First-principles data

We ran r²SCAN+rVV10 on MgCdS2 (space group P-4m2, #115) and found that its formation energy is -1.21 eV/atom. We ran r²SCAN on Fe5Pt3 (space group Cmmm, #65) and found that its formation energy is -0.24 eV/atom. When Ti5Sb (space group Cmmm, #65) is calculated with r²SCAN, the formation energy is -0.27 eV/atom. We ran r²SCAN on NaCa2Cl5 (space group Cmcm) and found that its formation energy is -2.55 eV/atom. When RaHfO3 (space group Pm-3m, #221) is calculated with r²SCAN, the formation energy is -3.57 eV/atom. When zircon-type HoCrO4 is calculated with r²SCAN+U, the formation energy is -2.82 eV/atom. When LiSm2Rh2 (space group Immm, #71) is calculated with r²SCAN, the formation energy is -0.62 eV/atom. When Mg4TiN4 (space group P-1, #2) is calculated with r²SCAN, the formation energy is -1.17 eV/atom. We ran r²SCAN on Ni2SbTe (space group P-6m2) and found that its formation energy is -0.20 eV/atom. When SrBe2P2 (space group P-3m1, #164) is calculated with LAK, the formation energy is -0.74 eV/atom. When Ti4O5 (space group I4/m, #87) is calculated with r²SCAN, the formation energy is -2.95 eV/atom. We ran HSE on orthorhombic Sr2Ge (space group Pnma) and found that its formation energy is -0.58 eV/atom. We ran r²SCAN on NaBaBO3 (space group C2/m, #12) and found that its formation energy is -2.74 eV/atom. We ran r²SCAN on MgTaN2 (space group I4_1/amd, #141) and found that its formation energy is -1.29 eV/atom. We ran r²SCAN on CdAlSbTe (space group Pmm2) and found that its formation energy is -0.35 eV/atom. We ran r²SCAN on AlCrF6 (space group Fm-3m, #225) and found that its formation energy is -3.48 eV/atom. When TaCo2Ni (space group R-3m, #166) is calculated with r²SCAN, the formation energy is -0.19 eV/atom. When MgAgSb (space group F-43m) is calculated with r²SCAN, the formation energy is -0.27 eV/atom. We ran r²SCAN on La2Hf2O7 (space group Ama2, #40) and found that its formation energy is -3.79 eV/atom. When InGeS3 (space group P-31m, #162) is calculated with r²SCAN, the formation energy is -0.56 eV/atom. When Na3InCl6 (space group P-31c) is calculated with r²SCAN+rVV10, the formation energy is -1.88 eV/atom. When MgPd4H4 (space group I4/m, #87) is calculated with r²SCAN, the formation energy is -0.26 eV/atom. When Th4NiGe8 (space group Pmm2, #25) is calculated with r²SCAN, the formation energy is -0.69 eV/atom. When Li3PaSe4 (space group P2/c, #13) is calculated with r²SCAN, the formation energy is -1.53 eV/atom.